Calculated properties

| Crystal | Symmetry | Method | Result |
|---|---|---|---|
| NaAg2InF8 | I422 | r2SCAN | electron density of states mass 33 m_e; effective density of conduction states at 300 K 4.8e+21 per cm³; distance to the next conduction band of its spin 0.00 eV; hole density of states mass 36 m_e; effective density of valence states at 300 K 5.5e+21 per cm³; distance to the next valence band of its spin 0.00 eV |
| C2H8N10 | P2_1/c | r2SCAN+rVV10 | electron density of states mass 5.5 m_e; effective density of conduction states at 300 K 3.2e+20 per cm³; distance to the next conduction band 0.00 eV; hole mass 6.8 m_e; hole density of states mass 7.2 m_e; effective density of valence states at 300 K 4.9e+20 per cm³ |
| InTa(PO4)2 | C2/m | r2SCAN | electron density of states mass 2.2 m_e; effective density of conduction states at 300 K 7.9e+19 per cm³; distance to the next conduction band 0.14 eV; hole mass 4.7 m_e; hole density of states mass 7.4 m_e; effective density of valence states at 300 K 5.1e+20 per cm³ |
| RbK2RuO4 | I-4 | r2SCAN | electron density of states mass 16 m_e; effective density of conduction states at 300 K 1.5e+21 per cm³; distance to the next conduction band of its spin 0.00 eV; hole mass 18 m_e; hole density of states mass 12 m_e; effective density of valence states at 300 K 1e+21 per cm³ |
| Sr2Ag2US6 | C2/m | r2SCAN+rVV10 | electron density of states mass 22 m_e; effective density of conduction states at 300 K 2.6e+21 per cm³; distance to the next conduction band 0.30 eV; hole mass 0.81 m_e; hole density of states mass 1.0 m_e; effective density of valence states at 300 K 2.5e+19 per cm³ |
| TlCaP3O9 | P-6c2 | r2SCAN | electron density of states mass 0.94 m_e; effective density of conduction states at 300 K 2.3e+19 per cm³; distance to the next conduction band 0.97 eV; hole mass 1.7 m_e; hole density of states mass 2.5 m_e; effective density of valence states at 300 K 1e+20 per cm³ |
| monoclinic KH2PO4 | P2_1 | r2SCAN | electron density of states mass 0.52 m_e; effective density of conduction states at 300 K 9.5e+18 per cm³; distance to the next conduction band 0.60 eV; hole density of states mass 17 m_e; effective density of valence states at 300 K 1.7e+21 per cm³; distance to the next valence band 0.00 eV |
| RbEuO2 | R-3m | r2SCAN | electron density of states mass 14 m_e; effective density of conduction states at 300 K 1.3e+21 per cm³; distance to the next conduction band of its spin 2.59 eV; distance to the conduction bottom of the other spin 2.80 eV; hole mass 2.1 m_e; hole density of states mass 2.9 m_e |
| Na2LiGaBr4 | Imma | r2SCAN+rVV10 | electron density of states mass 0.76 m_e; effective density of conduction states at 300 K 1.7e+19 per cm³; distance to the next conduction band 0.21 eV; hole mass 1.8 m_e; hole density of states mass 5.4 m_e; effective density of valence states at 300 K 3.2e+20 per cm³ |
| C3H7NO2S | P2_1/c | r2SCAN+rVV10 | electron density of states mass 4.9 m_e; effective density of conduction states at 300 K 2.7e+20 per cm³; distance to the next conduction band 0.00 eV; hole mass 10 m_e; hole density of states mass 13 m_e; effective density of valence states at 300 K 1.2e+21 per cm³ |
| PaPuGe2O8 | I-4m2 | r2SCAN | electron density of states mass 13 m_e; effective density of conduction states at 300 K 1.1e+21 per cm³; distance to the next conduction band of its spin 0.05 eV; distance to the conduction bottom of the other spin 0.19 eV; hole mass 35 m_e; hole density of states mass 12 m_e |
| KLiY2Cl8 | P2/m | r2SCAN+rVV10 | electron density of states mass 4.2 m_e; effective density of conduction states at 300 K 2.2e+20 per cm³; distance to the next conduction band 0.51 eV; hole mass 6.9 m_e; hole density of states mass 12 m_e; effective density of valence states at 300 K 1.1e+21 per cm³ |